ωB97X-D3(BJ) gives MoCl5 + N2H4 → Mo(NH2NH)Cl4 + HCl (gas-phase protonolysis) a bond length r(Mo–Cl) (reactant 1, reacting bond) of 2.28 Å, a MBO of the reacting Mo–Cl bond in reactant 1 of 1.13, a Mo partial charge in the first reactant (Hirshfeld scheme) of 0.65 e, a length of the reacting H–N bond in the second reactant of 1.02 Å and a H–N Mayer bond order in the second reactant (reacting bond) of 0.99.
ωB97X-D3(BJ) gives gaseous MoCl2(OH) (name: dichloro(hydroxo)molybdenum) a molybdenum–chlorine distance (centre to ligand) of 2.260 Å, a d(Mo–O) of 1.859 Å, a chlorine–molybdenum–chlorine angle of 121 deg and a Cl–Mo–O angle of 119 deg.
ωB97X-D3(BJ) predicts that the reactant complex of the gas-phase protolysis MoO2Cl2 + H2O2 → MoO2(OOH)Cl + HCl (singlet) has a r(Mo–Cl) of the scissile bond of 2.27 Å, a Mayer bond order of the reaction's scissile Mo–Cl bond of 0.95, a r(H–O) of the scissile bond of 0.97 Å, a Mayer bond order of the reaction's scissile H–O bond of 0.95, a Mo-O bond distance (bond that forms during the reaction) of 2.55 Å and a Mayer bond order for the molybdenum–oxygen bond established in the course of the reaction of 0.23.
ωB97X-D3(BJ) predicts that MoCl5 + BH3 → MoHCl4 + BH2Cl (gas-phase ligand exchange) has a bond length r(Mo–Cl) (reactant 1, reacting bond) of 2.28 Å, a MBO of the reacting Mo–Cl bond in reactant 1 of 1.13, a Mo partial charge in the first reactant (Hirshfeld scheme) of 0.65 e, a length of the reacting B–H bond in the second reactant of 1.20 Å, a B–H Mayer bond order in the second reactant (reacting bond) of 0.98 and a Hirshfeld charge of the boron atom in the second reactant of 0.18 e.
ωB97X-D3(BJ) gives MoOCl4 + BH3 → MoH(O)Cl3 + BH2Cl (gas-phase ligand exchange) a bond length r(Mo–Cl) (reactant 1, reacting bond) of 2.27 Å, a MBO of the reacting Mo–Cl bond in reactant 1 of 1.09, a Mo partial charge in the first reactant (Hirshfeld scheme) of 0.82 e, a length of the reacting B–H bond in the second reactant of 1.20 Å, a B–H Mayer bond order in the second reactant (reacting bond) of 0.98 and a Hirshfeld charge of the boron atom in the second reactant of 0.18 e.
ωB97X-D3(BJ) predicts that the gas-phase reaction MoCl5 + Si(OCH3)(OSiH3)3 → Mo(OSi(OSiH3)3)Cl4 + CH3Cl (second reactant: a molecular model of a methoxy group; surface modeled: silica) has a bond length r(Mo–Cl) (reactant 1, reacting bond) of 2.28 Å, a MBO of the reacting Mo–Cl bond in reactant 1 of 1.13, a Mo partial charge in the first reactant (Hirshfeld scheme) of 0.65 e, a length of the reacting C–O bond in the second reactant of 1.42 Å, a C–O Mayer bond order in the second reactant (reacting bond) of 0.87 and a Hirshfeld charge of the carbon atom in the second reactant of -0.02 e.
ωB97X-D3(BJ) predicts that gaseous MoClI⁺ (quartet, cation of: chloroiodomolybdenum) has a d(Mo–Cl) of 2.167 Å, a d(Mo–I) of 2.469 Å and a Cl–Mo–I angle of 126 deg.
ωB97X-D3(BJ) predicts that the bimolecular gas-phase insertion step SiF2 + MoO2Cl2 → MoO2(SiClF2)Cl has a bond length r(Mo–Cl) (reactant 1, reacting bond) of 2.24 Å, a MBO of the reacting Mo–Cl bond in reactant 1 of 1.00 and a Mo partial charge in the first reactant (Hirshfeld scheme) of 0.89 e.
ωB97X-V gives the product-side complex on the gas-phase ligand-exchange pathway from MoCl5 + AlH3 to MoHCl4 + AlH2Cl (doublet) a r(Mo–Cl) of the scissile bond of 4.31 Å, a Mayer bond order of the reaction's scissile Mo–Cl bond of 0.00, a r(Al–H) of the scissile bond of 2.66 Å, a Mayer bond order of the reaction's scissile Al–H bond of 0.02, a Mo-H bond distance (bond that forms during the reaction) of 1.65 Å and a Mayer bond order for the molybdenum–hydrogen bond established in the course of the reaction of 0.90.
ωB97X-D3(BJ) predicts that gaseous MoCl4(NCMe)2 (name: bis(acetonitrile)tetrachloromolybdenum) has a molybdenum–chlorine distance (centre to ligand) of 2.323 Å, a molybdenum–nitrogen distance (centre to ligand) of 2.124 Å, a smallest Cl–Mo–Cl bond angle of 90 deg, a largest ∠Cl–Mo–Cl of 180 deg, a Cl–Mo–N angle of 90 deg and a nitrogen–molybdenum–nitrogen angle of 180 deg.
ωB97X-D3(BJ) gives the transition state of the gas-phase protolysis MoO2Cl2 + CH3CH(CH3)OH → MoO2(CH3CH(CH3)O)Cl + HCl (singlet path) a breaking Mo–Cl bond length of 2.78 Å, a Mayer bond order for the Mo-Cl bond being cleaved of 0.43, a breaking H–O bond length of 1.29 Å, a Mayer bond order for the H-O bond being cleaved of 0.31, a length of the forming Mo–O bond of 1.97 Å and a Mayer bond order of the forming Mo-O bond of 0.64.
ωB97X-D3(BJ) predicts that the gas-phase reaction MoOCl4 + B(OH)(OSiH3)2 → MoO(OB(OSiH3)2)Cl3 + HCl (second reactant: a molecular model of boron's hydroxyl; surface modeled: silica) has a bond length r(Mo–Cl) (reactant 1, reacting bond) of 2.27 Å, a MBO of the reacting Mo–Cl bond in reactant 1 of 1.09, a Mo partial charge in the first reactant (Hirshfeld scheme) of 0.82 e, a length of the reacting H–O bond in the second reactant of 0.96 Å and a H–O Mayer bond order in the second reactant (reacting bond) of 0.91.
ωB97X-D3(BJ) gives the reactant complex of the gas-phase reaction MoCl5 + Si(OCH3)(OSiH3)3 → Mo(CH3O)Cl4 + SiCl(OSiH3)3 (doublet; second reactant: a molecular model of a methoxy group; surface modeled: silica) a r(Mo–Cl) of the scissile bond of 2.32 Å, a Mayer bond order of the reaction's scissile Mo–Cl bond of 0.99, a r(Si–O) of the scissile bond of 1.69 Å, a Mayer bond order of the reaction's scissile Si–O bond of 0.92, a Mo-O bond distance (bond that forms during the reaction) of 2.27 Å and a Mayer bond order for the molybdenum–oxygen bond established in the course of the reaction of 0.23.
ωB97X-D3(BJ) gives the product-side complex on the gas-phase ligand-exchange pathway from MoCl4 + Al(CH3)3 to Mo(CH3)Cl3 + Al(CH3)2Cl (triplet) a r(Mo–Cl) of the scissile bond of 2.54 Å, a Mayer bond order of the reaction's scissile Mo–Cl bond of 0.54, a r(Al–C) of the scissile bond of 4.07 Å, a Mayer bond order of the reaction's scissile Al–C bond of 0.00, a Mo-C bond distance (bond that forms during the reaction) of 2.06 Å and a Mayer bond order for the molybdenum–carbon bond established in the course of the reaction of 1.18.
ωB97X-D3(BJ) predicts that the reactant complex (RC) for the insertion reaction MoCl5 + SiCl2 → Mo(SiCl3)Cl4 in the gas phase (doublet) has a r(Mo–Cl) of the scissile bond of 2.51 Å, a Mayer bond order of the reaction's scissile Mo–Cl bond of 0.61, a Mo-Si bond distance (bond that forms during the reaction) of 3.47 Å, a Mayer bond order for the molybdenum–silicon bond established in the course of the reaction of 0.04, a Si-Cl bond distance (bond that forms during the reaction) of 2.33 Å and a Mayer bond order for the silicon–chlorine bond established in the course of the reaction of 0.65.
ωB97X-D3(BJ) predicts that the pre-reaction complex of the gas-phase protolysis MoCl4 + CH3CH(CH3)OH → Mo(CH3CH(CH3)O)Cl3 + HCl (triplet) has a r(Mo–Cl) of the scissile bond of 2.26 Å, a Mayer bond order of the reaction's scissile Mo–Cl bond of 1.01, a r(H–O) of the scissile bond of 0.97 Å, a Mayer bond order of the reaction's scissile H–O bond of 0.94, a Mo-O bond distance (bond that forms during the reaction) of 2.22 Å and a Mayer bond order for the molybdenum–oxygen bond established in the course of the reaction of 0.25.
ωB97X-D3(BJ) gives the gas-phase ligand exchange MoCl4 + AlH(CH3)2 → MoHCl3 + Al(CH3)2Cl a bond length r(Mo–Cl) (reactant 1, reacting bond) of 2.22 Å, a MBO of the reacting Mo–Cl bond in reactant 1 of 1.12, a Mo partial charge in the first reactant (Hirshfeld scheme) of 0.61 e, a length of the reacting Al–H bond in the second reactant of 1.59 Å, an Al–H Mayer bond order in the second reactant (reacting bond) of 0.94 and a Hirshfeld charge of the aluminum atom in the second reactant of 0.55 e.
ωB97X-D3(BJ) gives the gas-phase MoOCl4···SiH(OSiH3)3 reactant complex leading to MoO(Si(OSiH3)3)Cl3 + HCl (singlet; second reactant: a molecular model of a hydride; surface modeled: silica) a r(Mo–Cl) of the scissile bond of 2.28 Å, a Mayer bond order of the reaction's scissile Mo–Cl bond of 1.12, a r(H–Si) of the scissile bond of 1.46 Å, a Mayer bond order of the reaction's scissile H–Si bond of 0.99, a Mo-Si bond distance (bond that forms during the reaction) of 3.65 Å and a Mayer bond order for the molybdenum–silicon bond established in the course of the reaction of 0.00.
ωB97X-D3(BJ) predicts that the MoO2Cl2 + HCOOH → MoO2(HCOO)Cl + HCl protolysis transition state in the gas phase (singlet path) has a breaking Mo–Cl bond length of 2.81 Å, a Mayer bond order for the Mo-Cl bond being cleaved of 0.40, a breaking H–O bond length of 1.50 Å, a Mayer bond order for the H-O bond being cleaved of 0.18, a length of the forming Mo–O bond of 1.97 Å and a Mayer bond order of the forming Mo-O bond of 0.57.
ωB97X-D3(BJ) gives the bimolecular gas-phase insertion step SiCl2 + MoCl5 → Mo(SiCl3)Cl4 a bond length r(Mo–Cl) (reactant 1, reacting bond) of 2.28 Å, a MBO of the reacting Mo–Cl bond in reactant 1 of 1.13 and a Mo partial charge in the first reactant (Hirshfeld scheme) of 0.65 e.
ωB97X-D3(BJ) gives MoOCl4 + AlH3 → MoH(O)Cl3 + AlH2Cl (gas-phase ligand exchange) a bond length r(Mo–Cl) (reactant 1, reacting bond) of 2.27 Å, a MBO of the reacting Mo–Cl bond in reactant 1 of 1.09, a Mo partial charge in the first reactant (Hirshfeld scheme) of 0.82 e, a length of the reacting Al–H bond in the second reactant of 1.59 Å, an Al–H Mayer bond order in the second reactant (reacting bond) of 0.95 and a Hirshfeld charge of the aluminum atom in the second reactant of 0.49 e.
ωB97X-D3(BJ) predicts that the transition state for the gas-phase ligand-exchange reaction MoO2Cl2 + Zn(C2H5)2 → MoO2(C2H5)Cl + Zn(C2H5)Cl (singlet path) has a breaking Mo–Cl bond length of 2.29 Å, a Mayer bond order for the Mo-Cl bond being cleaved of 0.96, a breaking Zn–C bond length of 1.99 Å, a Mayer bond order for the Zn-C bond being cleaved of 0.86, a length of the forming Mo–C bond of 2.97 Å and a Mayer bond order of the forming Mo-C bond of 0.18.
ωB97X-D3(BJ) predicts that an intermediate of the gas-phase ligand exchange MoCl4 + Al(N(CH3)2)3 → Mo(N(CH3)2)Cl3 + Al(N(CH3)2)2Cl (triplet, with both the old and the new bonds) has a r(Mo–Cl) of the scissile bond of 2.61 Å, a Mayer bond order of the reaction's scissile Mo–Cl bond of 0.49, a r(Al–N) of the scissile bond of 1.89 Å, a Mayer bond order of the reaction's scissile Al–N bond of 0.65, a Mo-N bond distance (bond that forms during the reaction) of 2.20 Å and a Mayer bond order for the molybdenum–nitrogen bond established in the course of the reaction of 0.55.
ωB97X-D3(BJ) predicts that the transition state of the gas-phase protolysis MoCl4 + CH3CH(CH3)OH → Mo(CH3CH(CH3)O)Cl3 + HCl (triplet path) has a breaking Mo–Cl bond length of 2.60 Å, a Mayer bond order for the Mo-Cl bond being cleaved of 0.51, a breaking H–O bond length of 1.33 Å, a Mayer bond order for the H-O bond being cleaved of 0.28, a length of the forming Mo–O bond of 1.92 Å and a Mayer bond order of the forming Mo-O bond of 0.77.
PBE0-D3(BJ) predicts that gaseous MoCl(NH2)4 has a Mo-Cl bond distance, center to ligand of 2.374 Å, a min. d(Mo-N) (central atom–ligand) of 1.903 Å, a maximum centre–ligand Mo–N bond distance of 1.946 Å, an IAO atomic charge at the Mo center of 1.51 e and a Bader charge of the central Mo atom of 2.32 e.
ωB97X-D3(BJ) gives the reactant complex of the gas-phase protolysis MoO2Cl2 + HN(CH3)2 → MoO2(N(CH3)2)Cl + HCl (singlet) a r(Mo–Cl) of the scissile bond of 2.35 Å, a Mayer bond order of the reaction's scissile Mo–Cl bond of 0.88, a r(H–N) of the scissile bond of 1.02 Å, a Mayer bond order of the reaction's scissile H–N bond of 0.94, a Mo-N bond distance (bond that forms during the reaction) of 2.29 Å and a Mayer bond order for the molybdenum–nitrogen bond established in the course of the reaction of 0.45.
ωB97X-D3(BJ) gives the gas-phase ligand exchange MoO2Cl2 + AlH(CH3)2 → MoH(O)2Cl + Al(CH3)2Cl a bond length r(Mo–Cl) (reactant 1, reacting bond) of 2.24 Å, a MBO of the reacting Mo–Cl bond in reactant 1 of 1.00, a Mo partial charge in the first reactant (Hirshfeld scheme) of 0.89 e, a length of the reacting Al–H bond in the second reactant of 1.59 Å, an Al–H Mayer bond order in the second reactant (reacting bond) of 0.94 and a Hirshfeld charge of the aluminum atom in the second reactant of 0.55 e.
ωB97X-D3(BJ) gives the transition state of the gas-phase protolysis MoOCl4 + H2O2 → MoO(OOH)Cl3 + HCl (singlet path) a breaking Mo–Cl bond length of 2.77 Å, a Mayer bond order for the Mo-Cl bond being cleaved of 0.51, a breaking H–O bond length of 1.27 Å, a Mayer bond order for the H-O bond being cleaved of 0.35, a length of the forming Mo–O bond of 2.06 Å and a Mayer bond order of the forming Mo-O bond of 0.70.
ωB97X-D3(BJ) predicts that the reaction MoO2Cl2(g) + Si2Cl6(g) → MoO2(SiCl3)Cl(g) + SiCl4(g) has a bond length r(Mo–Cl) (reactant 1, reacting bond) of 2.24 Å, a MBO of the reacting Mo–Cl bond in reactant 1 of 1.00, a Mo partial charge in the first reactant (Hirshfeld scheme) of 0.89 e, a r_Si–Si (reacting bond, reactant 2) of 2.31 Å, a Si-Si Mayer bond order (reacting bond, second reactant) of 0.90 and a Hirshfeld atomic charge of Si at the reaction center in reactant 2 of 0.24 e.
ωB97X-D3(BJ) predicts that the transition state of the gas-phase reaction MoCl5 + Si(OOH)(OSiH3)3 → Mo(OOSi(OSiH3)3)Cl4 + HCl (doublet path; second reactant: a molecular model of a hydroperoxide; surface modeled: silica) (remark: another of the model's groups binds in the highest saddle, which may lie too low) has a breaking Mo–Cl bond length of 2.59 Å, a Mayer bond order for the Mo-Cl bond being cleaved of 0.63, a breaking H–O bond length of 1.29 Å, a Mayer bond order for the H-O bond being cleaved of 0.35, a length of the forming Mo–O bond of 2.10 Å and a Mayer bond order of the forming Mo-O bond of 0.55.
ωB97X-D3(BJ) gives the gas-phase abstraction MoCl5 + H → MoCl4 + HCl a bond length r(Mo–Cl) (reactant 1, reacting bond) of 2.28 Å, a MBO of the reacting Mo–Cl bond in reactant 1 of 1.13 and a Mo partial charge in the first reactant (Hirshfeld scheme) of 0.65 e.
ωB97X-D3(BJ) predicts that the gas-phase MoO2Cl2···AlI3 adduct formed prior to ligand exchange to MoO2ClI and AlClI2 (singlet) has a r(Mo–Cl) of the scissile bond of 2.23 Å, a Mayer bond order of the reaction's scissile Mo–Cl bond of 1.13, a r(Al–I) of the scissile bond of 2.53 Å, a Mayer bond order of the reaction's scissile Al–I bond of 0.81, a Mo-I bond distance (bond that forms during the reaction) of 3.13 Å and a Mayer bond order for the molybdenum–iodine bond established in the course of the reaction of 0.49.